Computed values

## K2H2AlOF5 (Cmcm)
r2SCAN+rVV10 results
remark: doubtful: it relaxed to a cell whose proportions differ from the given one's by over 8%
calculated widest gap near the Fermi level: 7.176 eV
calculated gap between filled and empty levels: 7.176 eV

## tetragonal WIr5Al4(110) slab (No. 123), 6.2 Å film
DFT-r2SCAN results
calculated band gap: 0.0 eV

## KMnO4, (001) thin film, about 11 Å thick, with S for the outermost O
DFT-PBEsol results
electron affinity: 5.6 eV

## tetragonal Ca2AgAl7 (No. 99), Pb-on-Ag substitution (Pb_Ag), 1 in 4
DFT-HSE06 results
remark: doubtful
substitution energy: 1.0 eV

## orthorhombic Ta2O5 (No. 59), Sb-on-Ta substitution (Sb_Ta), 12.5% Sb
HSEsol results
calculated widest gap near the Fermi level: 3.641 eV
calculated gap between filled and empty levels: 3.641 eV
observed: undoped Ta2O5 (phase not stated): band gap 4.0 eV

## tetragonal Ta2Co (No. 140), In-on-Ta substitution (In_Ta), 1 in 16
DFT-PBEsol results
density of states within about 0.4 eV of the Fermi level: 0.939 states/eV per atom

## cinnabar-type HgTe, Mn-on-Hg substitution (Mn_Hg), 1 in 12
DFT-HSE06 results
lattice constant a: 4.619 Å
lattice constant c: 10.40 Å
mean distance from the doped site to its 2 nearest neighbours: 2.761 Å
change in volume per atom: -2.027 %

## monoclinic Rb2Po3 (No. 9), Cs-on-Rb substitution (Cs_Rb) (site 2 of 2), 1 in 12
sX-LDA results
calculated widest gap near the Fermi level: 0.404 eV
calculated gap between filled and empty levels: 0.404 eV

## Ba11Sr3 (C2/m), La substituting for Sr (12-fold site), 1 in 6
DFT-PBEsol results
density of states within about 0.4 eV of the Fermi level: 1.749 states/eV per atom

## TaFeSi (Pnma), Mo substituting for Ta, 1 in 8
DFT-HSE06 results
substitution energy: 0.7 eV

## trigonal SrGeV2O8 (No. 147), neutral Ge on the vanadium site (Ge_V), 36-atom cell, from the pure elements
DFT-PBEsol results
formation energy: 5.2 eV

## tetragonal CaIrPtSi2(100) slab (No. 129), 6.1 Å film
DFT-PBEsol results
density of states within about 0.2 eV of the Fermi level: 0.551 states/eV per atom